Calculated properties

At the r²SCAN0 level, a neutral Te vacancy (site 2 of 8) in W2MoVTe8 (P3m1) (36-atom cell) shows a computed width of the largest electronic gap close to E_F of 1.106 eV, a computed HOMO-LUMO energy gap ΔE_HL of 1.106 eV, a total spin moment per cell of 5 μ_B and a largest single-site spin moment (m_max) of 2.285 μ_B.